Simulation summary

| compound | system | theory | TS Bader partial charge on the reacting Nb atom [e] |
|---|---|---|---|
| Nb(110) with 0.8 F per nm² on its terrace | etch step *NbF3 + *F → NbF4(g) (the Nb is an adatom, and takes F from the terrace), 1.23 nm² cell | r2SCAN+rVV10 | 1.27 |